Formula  Case  Functional  Shortest Fe–N bond length, q = +1 [Å]  off-center distance of the Fe dopant, charge state +1 [Å]  Shortest Fe–N bond length, q = -1 [Å]  off-center distance of the Fe dopant, charge state -1 [Å]
AlN (aluminum nitride)  Fe substituting for Al (FeAl)  HSE06  1.88  0.02  2.02  0.01